Crystal, Space group, Case, Theory, Mean distance to the nearest neighbour [Å], Shortest distance from Ni to its first shell of neighbours [Å], Longest distance from Ni to its first shell of neighbours [Å]
FeCoPtNi, Pmmm, strained +1.8% in shear between [001] and [010], PBEsol, 2.542, 2.542, 2.601